{"formula": "Sr2TiSnO6", "sg": "Fm-3m", "case": "+3% strain applied along the [110] axis", "xc": "rigid-ion Morse (force field)", "total energy per atom referenced to zero strain [meV/atom]": 8.161, "tension-positive uniaxial stress [GPa]": 6.753}
{"formula": "tetragonal BaTiO3", "sg": "P4mm", "case": "+1% strain applied along the [100] axis", "xc": "DFT-PBEsol", "total energy per atom referenced to zero strain [meV/atom]": 0.892, "tension-positive uniaxial stress [GPa]": 2.271}
{"formula": "hexagonal Mg2Ni", "case": "(10-10) plane strained biaxially by -1.2%", "xc": "EAM (force field)", "total energy per atom referenced to zero strain [meV/atom]": 1.334, "average in-plane stress (tensile positive) [GPa]": -0.949}
{"formula": "HfZr6CN6", "sg": "Cm", "case": "(100)-plane biaxial strain: +1.5%, cell clamped out of plane", "xc": "PET-MAD-S 1.6 (machine-learned potential)", "total energy per atom referenced to zero strain [meV/atom]": 8.771, "average in-plane stress (tensile positive) [GPa]": 7.420}
{"formula": "GaSc5N6", "sg": "Amm2", "case": "-1.5% biaxial strain in the (001) plane, other dimensions held", "xc": "PET-OMAD-S (machine-learned potential)", "total energy per atom referenced to zero strain [meV/atom]": 6.985, "average in-plane stress (tensile positive) [GPa]": -6.015}
{"formula": "SnSi5", "sg": "P3m1", "case": "(0001)-plane biaxial strain: +1%, cell clamped out of plane", "xc": "DFT-PBE", "total energy per atom referenced to zero strain [meV/atom]": 2.604, "average in-plane stress (tensile positive) [GPa]": 1.788}
{"formula": "BiTeI", "case": "2D sheet, isotropic in-plane strain of -0.75%", "xc": "DFT-PBE", "total energy per atom referenced to zero strain [meV/atom]": 0.709, "mean in-plane stress (σ_xx + σ_yy)/2 (negative in compression) [N/m]": -0.265}
{"formula": "CdBrI", "case": "2D sheet, isotropic in-plane strain of +0.8%", "xc": "PET-OMat-S (machine-learned potential)", "total energy per atom referenced to zero strain [meV/atom]": 0.657, "mean in-plane stress (σ_xx + σ_yy)/2 (negative in compression) [N/m]": 0.253}
{"formula": "MgCdZnO3", "sg": "P3m1", "case": "+1.5% strain applied along the [0001] axis", "xc": "PBE+D3", "total energy per atom referenced to zero strain [meV/atom]": 1.378, "tension-positive uniaxial stress [GPa]": 2.159}
{"formula": "Sc2InGa2N5", "sg": "R-3m", "case": "(0001) plane strained biaxially by +1.5%", "xc": "PET-MAD-S 1.6 (machine-learned potential)", "total energy per atom referenced to zero strain [meV/atom]": 7.460, "average in-plane stress (tensile positive) [GPa]": 7.198}
{"formula": "CuAu-ordered AlGaAs2", "sg": "P-4m2", "case": "-1.5% biaxial strain in the (110) plane", "xc": "DFT-PBE", "total energy per atom referenced to zero strain [meV/atom]": 3.699, "average in-plane stress (tensile positive) [GPa]": -1.663}
{"formula": "FeCoPdNi", "sg": "Pmmm", "case": "(100) plane strained biaxially by -3%", "xc": "CHGNet 0.3.0 (machine-learned potential)", "total energy per atom referenced to zero strain [meV/atom]": 4.411, "average in-plane stress (tensile positive) [GPa]": -2.178}